Calculations on substitutional H at the Co site 3.0 Å below the Co/Si-terminated CoSi(100) surface (H in a side position in the vacancy, including vacancy formation) with rev-vdW-DF2 (remark: this method missed its lab check on pure metals; the clean slab may be magnetic) yield an E_subst(H_Co) relative to ½ H2(g) and ferromagnetic Co(s) of 1.69 eV.

Calculations on the Al-terminated γ-TiAl(110) surface with one topmost-layer Al atom replaced by Pd (planes indexed using the cell with four atoms) with BEEF-vdW on rescaled rev-vdW-DF2 geometries (remark: the same calculation in rev-vdW-DF2 missed its lab check on pure metals) yield a substitution energy of Pd for Al relative to bulk Pd and bulk Al of -0.56 eV and a segregation energy relative to the equivalent site 5.5 Å below the surface (negative if this site is favored) of -0.36 eV.

Calculations on one In_Ti substitutional defect at 4.2 Å depth under the TiN(100) surface with r2SCAN+rVV10 on rescaled rev-vdW-DF2 geometries (remark: the same calculation in rev-vdW-DF2 missed its lab check on pure metals) yield a substitution energy of In for Ti (In referenced to gas-phase InH3 minus 3/2 H2, Ti to solid Ti) of 4.01 eV.

Calculations on substitutional vanadium on an zirconium site in a-Ni50Zr50 (averaged over sites) with DFT (r2SCAN) (remark: not checked against measurements; a learned potential made the glass; only 2 sites gave a value) yield an E_f of the substitutional defect relative to bulk V and bulk Zr of 0.45 eV.